Simulation summary

antiperovskite Co3InN was studied in the RPA on formation and cohesion (on r2SCAN's orbitals) (remark: from ferromagnetic hcp Co and fcc In), where its E_f (RPA) equals -0.01 eV/atom. Au5In [R32] was studied in the RPA on formation and cohesion (on r2SCAN's orbitals) (remark: from fcc In), where its E_f (RPA) equals -0.11 eV/atom.